First-principles data

| Crystal | Case | Theory | Remark | Segregation energy from an interstitial site in bulk NiAl (negative if bound) [eV] |
|---|---|---|---|---|
| interstitial O at the asymmetric 52.2° grain boundary (3 -4 0)/(2 -11 10) (Σ75) in CsCl-type NiAl | site ranked 73 of 141 from the most stable by a learned potential, 0.81 solute atoms per nm² | r²SCAN | not checked against measurements; counted from an added atom in the bulk, though it's lower there on a host's site; it moved off that site as it relaxed; may depend on the cell's size | -1.55 |